Calculations on the reaction cyclo[C(CH2CH3)(SiI3)CHCHCHCH]* → cyclo[C(CH2CH3)(SiI2)CHCHCHCH]* + I* on Co/Si-terminated CoSi2(110) with rev-vdW-DF2 (remark: this method missed its lab check; further bonds break past the saddle) yield an activation energy from the adsorbed reactant of 0.24 eV and a saddle-point energy with respect to the gaseous reactant of -0.98 eV.